Calculated properties

| Compound | Symmetry | Theory | Elastic constant (C11) [GPa] | Elastic constant (C12) [GPa] | Elastic constant (C13) [GPa] | Elastic constant (C22) [GPa] | Elastic constant (C23) [GPa] | Elastic constant (C33) [GPa] |
|---|---|---|---|---|---|---|---|---|
| CaNiPtO4 | Imma | r2SCAN+U | 180 | 79.6 | 145 | 260 | 140 | 186 |